Compound & Space group & Case & Method & Result & observed \\
\hline
Fe$_2$RbCl$_6$ & P$\bar{6}$m2, hexagonal & transition: Néel & r²SCAN+U fit to orders & Weiss constant from a fit to ordered spin states 799 K & - \\
Mn$_4$Ba$_3$As$_2$P$_4$ & Pmm2, orthorhombic & transition: Néel & r²SCAN fit to orders & Weiss constant from a fit to ordered spin states -2579 K & - \\
TlCuMn3S4 & Cmme & transition: Néel & r²SCAN fit to orders & Weiss constant from a fit to ordered spin states -2475 K; magnon bandwidth W from a fit to the energies of magnetic configurations 160 meV; magnon velocity from energy mapping 56.6 km/s & - \\
CoI$_6$ & P4$_2$/n, tetragonal & transition: Néel & r²SCAN+U fit to orders & Weiss constant from a fit to ordered spin states -5 K; magnon bandwidth W from a fit to the energies of magnetic configurations 1 meV; magnon velocity from energy mapping 0.5 km/s & - \\
Tl3CrCl5 & C2/c & transition: Néel & r²SCAN+U+rVV10 fit to orders & Weiss constant from a fit to ordered spin states -21 K; magnon bandwidth W from a fit to the energies of magnetic configurations 3 meV; magnon velocity from energy mapping 1.5 km/s & - \\
Co$_3$Cs$_2$S$_4$ & Ibam, orthorhombic & transition: Néel & r²SCAN fit to orders & Weiss constant from a fit to ordered spin states -920 K & - \\
manganese tungstate & F$\bar{4}$3m, cubic & transition: Néel & r²SCAN+U fit to orders & Weiss constant from a fit to ordered spin states -39 K; magnon bandwidth W from a fit to the energies of magnetic configurations 3 meV; magnon velocity from energy mapping 1.8 km/s & MnWO4 (P2/c): Curie-Weiss temperature -72 K (magnetic susceptibility) \\
Tl2NiMnCl6 & P4/mbm & transition: Néel & r²SCAN+U fit to orders & Weiss constant from a fit to ordered spin states -217 K; magnon bandwidth W from a fit to the energies of magnetic configurations 119 meV; magnon velocity from energy mapping 12.8 km/s & - \\
MnCoF$_4$ & Cmmm, orthorhombic & transition: Curie & r²SCAN+U fit to orders & Weiss constant from a fit to ordered spin states -75 K; magnon bandwidth W from a fit to the energies of magnetic configurations 14 meV; spin-wave stiffness D from energy mapping 102 meV Å² & - \\
Mn$_2$BaP$_2$ & I4/mmm, tetragonal & transition: Néel & r²SCAN fit to orders & Weiss constant from a fit to ordered spin states -2469 K; magnon bandwidth W from a fit to the energies of magnetic configurations 209 meV; magnon velocity from energy mapping 40.8 km/s & - \\
LiEuF3 & P63/m & transition: Curie & r²SCAN fit to orders & Weiss constant from a fit to ordered spin states 22 K; magnon bandwidth W from a fit to the energies of magnetic configurations 2 meV; spin-wave stiffness D from energy mapping 5 meV Å² & - \\
Fe$_2$Tl$_3$Cl$_9$ & P$\bar{3}$m1, trigonal & transition: Néel & r²SCAN+U+rVV10 fit to orders & Weiss constant from a fit to ordered spin states -371 K; magnon bandwidth W from a fit to the energies of magnetic configurations 28 meV; magnon velocity from energy mapping 11.4 km/s & - \\
Fe$_2$KRbF$_6$ & I422, tetragonal & transition: Néel & r²SCAN+U fit to orders & Weiss constant from a fit to ordered spin states -141 K; magnon bandwidth W from a fit to the energies of magnetic configurations 17 meV; magnon velocity from energy mapping 6.4 km/s & - \\
MnSrAsF & P4/nmm, tetragonal & transition: Néel & r²SCAN+rVV10 fit to orders & Weiss constant from a fit to ordered spin states -2563 K; magnon bandwidth W from a fit to the energies of magnetic configurations 168 meV; magnon velocity from energy mapping 30.9 km/s & - \\
CrMn$_2$BrCl$_5$ & Pmn2$_1$, orthorhombic & transition: Néel & r²SCAN+U+rVV10 fit to orders & Weiss constant from a fit to ordered spin states -97 K; magnon bandwidth W from a fit to the energies of magnetic configurations 14 meV; magnon velocity from energy mapping 5.2 km/s & - \\
rubidium tetrachloroferrate(III) & P2$_1$, monoclinic & - & r²SCAN+U+rVV10 fit to orders & Weiss constant from a fit to ordered spin states -10 K & - \\
Mn2ZnP2 & P42/nmc & transition: Néel & r²SCAN fit to orders & Weiss constant from a fit to ordered spin states -2300 K; magnon bandwidth W from a fit to the energies of magnetic configurations 207 meV; magnon velocity from energy mapping 58.8 km/s & - \\
MgCo2O3 & C2/m & transition: Curie & r²SCAN+U fit to orders & Weiss constant from a fit to ordered spin states -64 K; magnon bandwidth W from a fit to the energies of magnetic configurations 51 meV; spin-wave stiffness D from energy mapping 172 meV Å² & - \\
Mn$_2$CsAsPo & I4mm, tetragonal & transition: Néel & r²SCAN+rVV10 fit to orders & Weiss constant from a fit to ordered spin states -1918 K; magnon bandwidth W from a fit to the energies of magnetic configurations 126 meV; magnon velocity from energy mapping 35.9 km/s & - \\
CoLa$_4$LiO$_8$ & Cmmm, orthorhombic & transition: Néel & r²SCAN+U fit to orders & Weiss constant from a fit to ordered spin states -28 K & - \\
CoTlF$_6$ & Fm$\bar{3}$m, cubic & transition: Néel & r²SCAN+U fit to orders & Weiss constant from a fit to ordered spin states -186 K; magnon bandwidth W from a fit to the energies of magnetic configurations 18 meV; magnon velocity from energy mapping 11.0 km/s & - \\
VCrBr$_4$ & C2/c, monoclinic & transition: Néel & r²SCAN+U+rVV10 fit to orders & Weiss constant from a fit to ordered spin states -40 K; magnon bandwidth W from a fit to the energies of magnetic configurations 16 meV; magnon velocity from energy mapping 3.5 km/s & - \\
CrAl$_3$O$_6$ & R3, rhombohedral & transition: Néel & r²SCAN+U fit to orders & Weiss constant from a fit to ordered spin states -9 K & - \\
CoRbO$_2$ & I$\bar{4}$2d, tetragonal & transition: Néel & r²SCAN+U+rVV10 fit to orders & Weiss constant from a fit to ordered spin states -1452 K; magnon bandwidth W from a fit to the energies of magnetic configurations 147 meV; magnon velocity from energy mapping 46.1 km/s & - \\